- Fe2Co3Ni4 in C2/m: SevenNet-0 (machine-learned potential) average volume per atom 11.0 A^3/atom
- CaAu5Ge2 in Immm: MACE-MPA-0 (machine-learned potential) average volume per atom 20.6 A^3/atom
- TlAgMnSnBr6 in R3: LDA max. atomic spin moment m_s 4.144 Bohr magnetons
- NiAgPd3Al in P-6m2: HSE06 computed band gap 0.00 eV
- HgMoIr2 in P4/mmm: GW (G0W0@PBEsol) density of states within about 0.2 eV of the Fermi energy 0.524 states/eV per atom, average Fermi velocity 6.691 10⁵ m/s
- Ru2VO6 in P42/mnm, on the lattice of Ta2VO6: r²SCAN average nearest-neighbor distance 1.980 Å, average Ru-site bond length (6 nearest neighbors) 2.056 Å
- C2H8FN4O4P in Cc, ε = -1.5% along [001], all other strain components zero: r2SCAN+D3(BJ) (remark: doubtful) electron effective mass m* 3.40 m0
- CaLaIr4As4 in P4/mmm: LAK average volume per atom 19.9 A^3/atom
- Kr in P63/mmc: r2SCAN+D4 average volume per atom 46.0 A^3/atom
- Hf3Si5Ge in C2: HSE12 density of states within about 0.2 eV of the Fermi energy 0.271 states/eV per atom
- BaB6 in Pm-3m: r²SCAN shear modulus (VRH average) 138.8 GPa, VRH Young's modulus 318.1 GPa, elastic constant C11 395.0 GPa, elastic constant C12 26.93 GPa, elastic constant C44 114.8 GPa, VRH Poisson's ratio 0.146 [experiment: Young's modulus = 385 GPa (CaB6 type)]
- Sc2Pt6B in Fm-3m, on the lattice of Sc2Ni6B: GGA-PBEsol density of states within about 0.2 eV of the Fermi energy 0.902 states/eV per atom
- IrAg7 in Fm-3m, at 3 GPa: r²SCAN density of states within about 0.2 eV of the Fermi energy 0.363 states/eV per atom
- germanium carbide in Imm2: SOGGA (remark: doubtful: it includes the strain energy of another functional's geometry) ΔE_f 1.25 eV atom⁻¹
- Zr2Nb4FeAs2 in Amm2: SevenNet-0 (machine-learned potential) (remark: without LO-TO splitting) highest Γ-point phonon frequency 213 cm⁻¹
- ZnFe3S4 in P-43m: WC (remark: not the ground state; doubtful) ΔE_f -0.20 eV atom⁻¹